Computed values

With diffusion Monte Carlo on cohesion (with LDA's fixed nodes, against r²SCAN+rVV10), we obtain for chalcopyrite magnesium silicon phosphide (I-42d) a DMC correction to E_coh of -0.19 eV atom⁻¹.

With diffusion Monte Carlo on cohesion (with LDA's fixed nodes, against r²SCAN+rVV10), we obtain for YBr2Cl (C2/m) a DMC correction to E_coh of 0.05 eV atom⁻¹.

Calculations on rhombohedral Al2 Ca1 O7 Sb2 (R32) with diffusion Monte Carlo on cohesion (with LDA's fixed nodes, against r²SCAN) yield a DMC correction to E_coh of 0.00 eV atom⁻¹.

With diffusion Monte Carlo on cohesion (with LDA's fixed nodes, against r²SCAN), we obtain for tetragonal B4 Ca5 O14 Se1 (P4/mnc) a DMC correction to E_coh of -0.06 eV atom⁻¹.

With diffusion Monte Carlo on cohesion (with LDA's fixed nodes, against r²SCAN), we obtain for RbCO2F (P21/m) a DMC correction to E_coh of -0.03 eV atom⁻¹.

With diffusion Monte Carlo on cohesion (with LDA's fixed nodes, against r²SCAN), we obtain for pyrite-type MgTe2 (Pa-3) a DMC correction to E_coh of 0.04 eV atom⁻¹.

Calculations on orthorhombic Ba1 S3 Te1 (Pnma) with diffusion Monte Carlo on cohesion (with LDA's fixed nodes, against r²SCAN) yield a DMC correction to E_coh of -0.04 eV atom⁻¹.

With diffusion Monte Carlo on cohesion (with LDA's fixed nodes, against r²SCAN), we obtain for beta-NaFeO2-type magnesium silicon nitride a DMC correction to E_coh of -0.01 eV atom⁻¹.

With diffusion Monte Carlo on cohesion (with LDA's fixed nodes, against r²SCAN), we obtain for SrMgO2 (Pnma) a DMC correction to E_coh of -0.11 eV atom⁻¹.

Calculations on orthorhombic Al1 Ca3 Sb3 (Pnma) with diffusion Monte Carlo on cohesion (with LDA's fixed nodes, against r²SCAN) yield a DMC correction to E_coh of -0.16 eV atom⁻¹.

Calculations on NaCl-type strontium telluride with diffusion Monte Carlo on cohesion (with LDA's fixed nodes, against r²SCAN) yield a DMC correction to E_coh of 0.03 eV atom⁻¹.

Calculations on monoclinic O7 Sc1 Si2 Y1 (C2) with diffusion Monte Carlo on cohesion (with LDA's fixed nodes, against r²SCAN) yield a DMC correction to E_coh of 0.01 eV atom⁻¹.

With diffusion Monte Carlo on cohesion (with LDA's fixed nodes, against r²SCAN), we obtain for orthorhombic Al1 O4 Rb1 Si1 (Pna2_1) a DMC correction to E_coh of 0.06 eV atom⁻¹.

Calculations on monoclinic Sb1 Se2 (C2/m) with diffusion Monte Carlo on cohesion (with LDA's fixed nodes, against r²SCAN+rVV10) yield a DMC correction to E_coh of -0.22 eV atom⁻¹.

Calculations on cubic potassium hexabromoselenate (Fm-3m) with diffusion Monte Carlo on cohesion (with LDA's fixed nodes, against r²SCAN+rVV10) yield a DMC correction to E_coh of -0.17 eV atom⁻¹.

Calculations on triclinic Ca4 N4 Zr1 (P-1) with diffusion Monte Carlo on cohesion (with LDA's fixed nodes, against r²SCAN) yield a DMC correction to E_coh of -0.03 eV atom⁻¹.